Formula  Space group  Case  Method  Remark  Result
h-BN  P63/mmc  B on N's site, at the measured lattice, charge -1, spin 1/2, about C3v symmetry, nucleus: N with 3 B at 1.44 to 1.45 Å, 4.08 Å from the atom with the most spin, mean of 3 alike  PBEsol on HSE06 geometries  -  ¹⁴N isotropic hyperfine coupling constant 0.32 MHz; ¹⁴N dipolar HFCC A_dip (A∥ = A_iso + 2A_dip) 0.21 MHz; C_Q(¹⁴N) 0.10 MHz; N↑ − N↓ in the atom's Voronoi cell 0.004 electrons
aluminum nitride  -  Sb_N, charge +3, spin 3/2, about C3v symmetry, nucleus: N with 4 Al at 1.87 to 1.93 Å, 2.93 Å from the atom with the most spin, mean of 3 alike  r2SCAN on HSE06 geometries  the ground state is unsure; in a test radical the isotropic part was over 25% off the all-electron value  ¹⁴N isotropic hyperfine coupling constant 7.64 MHz; ¹⁴N dipolar HFCC A_dip (A∥ = A_iso + 2A_dip) 2.51 MHz
gallium nitride  -  P_N-Mg_Ga complex, charge 0, spin 1/2, about C3v symmetry, nucleus: N with 4 Ga at 1.95 to 1.96 Å, 3.26 Å from the atom with the most spin, mean of 3 alike  PBEsol on HSE06 geometries  -  ¹⁴N isotropic hyperfine coupling constant 3.93 MHz; ¹⁴N dipolar HFCC A_dip (A∥ = A_iso + 2A_dip) 2.48 MHz; C_Q(¹⁴N) 0.37 MHz; N↑ − N↓ in the atom's Voronoi cell 0.048 electrons
sinoite (disilicon dinitride oxide)  -  F_O-Al_Si complex, charge -1, spin 1/2, about C1 symmetry, nucleus: N with 3 Si at 1.71 to 1.78 Å, 1.78 Å from the atom with the most spin  PBEsol on HSE06 geometries  this charge is never the stable one  ¹⁴N isotropic hyperfine coupling constant 50.3 MHz; ¹⁴N dipolar HFCC A_dip (A∥ = A_iso + 2A_dip) 4.42 MHz; C_Q(¹⁴N) -2.05 MHz; N↑ − N↓ in the atom's Voronoi cell 0.104 electrons